r²SCAN+rVV10 gives SiMe2(NMe2)2 adsorbed on bare amorphous InGaZnO4 (not dissociated, surface concentration 0.86E14 cm-2) (remark: not checked against measurements; one small patch, and a learned potential made the glass) an energy of adsorption, negative when adsorption is favorable of -2.17 eV. ωB97M-V//r²SCAN+rVV10 predicts that AlMe3 adsorbed on bare monoclinic HfO2(-111) (coverage 0.76 per nm², intact) (remark: not checked against measurements; counts from the monomer, though the vapour can be largely dimers) has an energy of adsorption, negative when adsorption is favorable of -2.42 eV. rev-vdW-DF2//r²SCAN+rVV10 predicts that AlEt3 adsorbed on fluorinated wurtzite ZnO(10-10), with 11.9 F per nm² (coverage 0.75 per nm², intact) (remark: not checked against measurements; counts from the monomer, though the vapour can be largely dimers; the surface is metastable, as it has a lower form; a bond of the surface opens) has an energy of adsorption, negative when adsorption is favorable of -1.66 eV. RPBE-D3//r²SCAN+rVV10 gives RuO4 adsorbate on a bare m-WO3(001) slab (not dissociated, surface concentration 0.92E14 cm-2) (remark: not checked against measurements) an energy of adsorption, negative when adsorption is favorable of -0.66 eV. rev-vdW-DF2 gives Ir(Me-amd)(CO)2 adsorbed on Al/Ir-terminated IrAl(110) (Me-amd: N,N'-dimethylacetamidinate) (remark: this method missed its lab check) an E_ad (negative = bound) of -3.05 eV and an energy of formation from Ir(s), CH4(g), NH3(g), H2O(g) and H2(g) of 6.04 eV. HSE06-D3//r²SCAN+rVV10 gives MeSH adsorbed on amorphous SiO2 with 4.1 Si-CH3 per nm² (not dissociated, surface concentration 0.69E14 cm-2) (remark: not checked against measurements; one small patch, and a learned potential made the glass) an energy of adsorption, negative when adsorption is favorable of -0.55 eV. rev-vdW-DF2 gives ZrCp(NMe2)3 adsorbed on bare cubic TaN(100), distorted (not dissociated, surface concentration 0.65E14 cm-2) (remark: the same calculation in r2SCAN+rVV10 missed its lab check; the thin slab distorts; the surface is metastable, as it has a lower form) an energy of adsorption, negative when adsorption is favorable of -3.20 eV. ωB97M-V//r²SCAN+rVV10 predicts that H2Se/Si(100)-(2×1)-Cl (one Cl bonded to each dimer atom) (not dissociated, surface concentration 0.85E14 cm-2) (remark: not checked against measurements) has an energy of adsorption, negative when adsorption is favorable of -0.18 eV. RPBE-D3//r²SCAN+rVV10 gives Mn2(CO)10 on hydroxylated α-Al2O3(0001) with 15.3 bridging OH per nm² (not dissociated, surface concentration 0.73E14 cm-2) (remark: not checked against measurements) an energy of adsorption, negative when adsorption is favorable of -0.65 eV. rev-vdW-DF2 gives PH3 adsorbed on bare W(110) (coverage 0.88 per nm², intact) (remark: the same calculation in r2SCAN+rVV10 missed its lab check; at best metastable, as a reacted form is lower in r2SCAN+rVV10) an energy of adsorption, negative when adsorption is favorable of -1.39 eV. r²SCAN+rVV10//rev-vdW-DF2 predicts that TiF3 adsorbed on N/Ti-terminated TiN(100) (remark: the same calculation in rev-vdW-DF2 missed its lab check) has an E_ad (negative = bound) of -2.93 eV and a formation energy relative to Ti(s), HF(g) and H2(g) of -6.40 eV. rev-vdW-DF2//r²SCAN+rVV10 predicts that CH2F2 precursor or gas species adsorbed on hydroxylated anatase TiO2(001), terminal OH site density 4.7/nm² (not dissociated, surface concentration 0.78E14 cm-2) (remark: not checked against measurements; the real surface's reconstruction is left out) has an energy of adsorption, negative when adsorption is favorable of -0.28 eV. rev-vdW-DF2//r²SCAN+rVV10 predicts that AlMe2(OiPr) adsorbed on AlN(0001), with NH2 on three in four of the top Al atoms and NH3 on the rest (coverage 1.00 per nm², intact) (remark: not checked against measurements; the slab has an unscreened polarization field; counts from the monomer, though the vapour can be largely dimers) has an energy of adsorption, negative when adsorption is favorable of -1.30 eV. vdW-DF2 predicts that BuNH2 adsorbed on Ru(0001), with a full layer of H in fcc hollows (not dissociated, surface concentration 0.99E14 cm-2) (remark: not checked against measurements) has an energy of adsorption, negative when adsorption is favorable of -0.50 eV. RPA+rSE@PBEsol//r²SCAN+rVV10 gives aniline adsorbed on β-Si3N4(0001) with 6.0 OH and 6.0 NH per nm² (not dissociated, surface concentration 0.67E14 cm-2) (remark: not checked against measurements; the surface is metastable, as it has a lower form) an energy of adsorption, negative when adsorption is favorable of -0.69 eV. rev-vdW-DF2 predicts that GaEt3 adsorbed on bare Mo(110) (not dissociated, surface concentration 0.89E14 cm-2) (remark: the same calculation in r2SCAN+rVV10 missed its lab check; at best metastable, as a reacted form is lower in r2SCAN+rVV10) has an energy of adsorption, negative when adsorption is favorable of -2.08 eV. rev-vdW-DF2 gives SiH3F on Ni-terminated δ-Ni2Si(100), axes b < a < c (remark: this method missed its lab check) an E_ad (negative = bound) of -1.80 eV and a formation energy E_f with respect to gaseous HF, SiH4 and H2 of -2.90 eV. rev-vdW-DF2 gives GaEt3 adsorbed on bare Pt(111) (coverage 0.94 per nm², intact) (remark: the same calculation in r2SCAN+rVV10 missed its lab check; at best metastable, as a reacted form is lower in r2SCAN+rVV10) an energy of adsorption, negative when adsorption is favorable of -1.18 eV. RPBE-D3//r²SCAN+rVV10 gives iPrOH adsorbed on hydroxylated hexagonal La2O3(0001), with 10.0 OH per nm² (not dissociated, surface concentration 0.83E14 cm-2) (remark: not checked against measurements; one of several forms of this termination; the surface is metastable, as it has a lower form) an energy of adsorption, negative when adsorption is favorable of -0.98 eV. ωB97M-V//r²SCAN+rVV10 predicts that HNMe2 adsorbed on Ge(100)-(2×1), with one Cl on each dimer atom (not dissociated, surface concentration 0.78E14 cm-2) (remark: not checked against measurements) has an energy of adsorption, negative when adsorption is favorable of -0.60 eV. r²SCAN+rVV10 predicts that SrCp2 adsorbed on bare Cu(111) (coverage 1.14 per nm², intact) (remark: this method missed its lab check) has an energy of adsorption, negative when adsorption is favorable of -1.41 eV. r²SCAN+rVV10//rev-vdW-DF2 gives Al(N(CH3)2)I2 adsorbed on Al-terminated θ-CuAl2(001) (remark: the same calculation in rev-vdW-DF2 missed its lab check) an E_ad (negative = bound) of -2.56 eV and an energy of formation from Al(s), CH4(g), NH3(g), HI(g) and H2(g) of -2.73 eV.